DFT results

Pd substituting for Pt in Ir2Pt (space group I4/mmm) (1 in 9) was studied in SevenNet-0 (machine-learned potential), where its ΔE_sub equals 0.08 eV.
Co4Cu3PtNi6 (space group P1) was studied in DFT (r2SCAN), where its enthalpy of formation equals 0.03 eV per atom.
Within hybrid DFT (HSE06), the (10-10) face of Cu5Si (space group P-62m) (15.2 Å film) is found to have a DOS within ~0.2 eV of EF of 0.256 states/eV per atom.
Iodine substituting for tellurium in kotulskite (PdTe) (space group P6_3/mmc) (1 in 16) was studied in WC (remark: doubtful: it includes the strain energy of another functional's geometry), where its ΔE_sub equals 0.25 eV.
The (11-20) face of CoNiCu6 (space group P3m1) (5.0 Å film) was studied in hybrid DFT (HSE06), where its calculated band gap equals 0.00 eV.
Within DFT (LDA), the (010) surface of TiPt2 (space group Immm) (7.5 Å film) is found to have a DOS within ~0.2 eV of EF of 1.123 states/eV per atom.
The (11-20) face of Ba2NiGe (space group R3m) (8.5 Å film) was studied in DFT-PBEsol, where its work function equals 2.49 eV.
The (100) face of Ni7Al (space group I4/mmm) (3.5 Å film) was studied in hybrid DFT (HSE06) (remark: doubtful: it includes the strain energy of another functional's geometry), where its specific surface energy equals 1.74 J/m2.
HfZrIr6B (space group F-43m) was studied in sX-LDA (remark: doubtful: it includes the strain energy of another functional's geometry), where its excess enthalpy over a mechanical mixture of Fm-3m Zr2Ir6B and Fm-3m Hf2Ir6B equals 1.130 meV per atom.
TbAl2Ge2 (space group P-3m1) was studied in hybrid DFT (HSE06), where its largest atomic spin magnetic moment equals 5.777 μ_B.
Within DFT-PBEsol, Sc2Ta5VRu8 (space group I4/mmm) is found to have an enthalpy of formation of -0.42 eV per atom.
Zn substituting for Li in KLi2AcBi2 (space group P-3m1) (1 in 8) was studied in DFT-PBEsol, where its calculated energy gap between occupied and unoccupied states equals 0.000 eV.
Within DFT-PBEsol, InGaNSb (space group Pmn2_1) is found to have an enthalpy of formation of 0.07 eV per atom.
Within DFT (r2SCAN), HfIr8 (space group I4/mmm) is found to have a lattice constant a of 8.263 Å, a unit-cell parameter c of 3.890 Å, a crystal density of 21.46 g/cc, a mean nearest-neighbour distance of 2.730 Å and a minimum atomic pair distance r_min of 2.716 Å.
A neutral native phosphorus interstitial in Al7P4As3 (space group P1) (28-atom cell) was studied in DFT (r2SCAN) (remark: doubtful), where its calculated widest band gap in the vicinity of the Fermi level equals 0.616 eV.
Within DFT-PBEsol, the (100) face of KNaNbOF5 (space group P4/nmm) (11.9 Å film) is found to have an E_vac − E_CBM of 3.69 eV.